According to r²SCAN, intermetallic Zr₄PdPt [Cmmm, orthorhombic] (remark: metallic, and in good metals electrons carry most of the heat) has a B/G ratio of 2.53, a longitudinal sound velocity of 4.78 km s⁻¹, a transverse elastic wave velocity v_t of 2.43 km s⁻¹, a Debye velocity of 2.73 km s⁻¹, a θ_D of 299 K and a minimum lattice thermal conductivity of 0.73 W/m-K.
At the r²SCAN level, intermetallic Ca₃MgPd₄ [P4/mmm, tetragonal] (remark: metallic, and in good metals electrons carry most of the heat) shows a B/G ratio of 2.72, a longitudinal sound velocity of 4.12 km s⁻¹, a transverse elastic wave velocity v_t of 2.05 km s⁻¹, a Debye velocity of 2.30 km s⁻¹, a θ_D of 252 K and a minimum lattice thermal conductivity of 0.62 W/m-K.
At the r²SCAN level, MgNi3Rh3P4 [P-6m2] (remark: metallic, and in good metals electrons carry most of the heat) shows a B/G ratio of 3.17, a longitudinal sound velocity of 6.21 km s⁻¹, a transverse elastic wave velocity v_t of 2.92 km s⁻¹, a Debye velocity of 3.29 km s⁻¹, a θ_D of 419 K and a minimum lattice thermal conductivity of 1.2 W/m-K.
At the r²SCAN level, intermetallic VRhPd [I4mm, tetragonal] (remark: metallic, and in good metals electrons carry most of the heat) shows a B/G ratio of 2.41, a longitudinal sound velocity of 5.50 km s⁻¹, a transverse elastic wave velocity v_t of 2.85 km s⁻¹, a Debye velocity of 3.19 km s⁻¹, a θ_D of 393 K and a minimum lattice thermal conductivity of 1.1 W/m-K.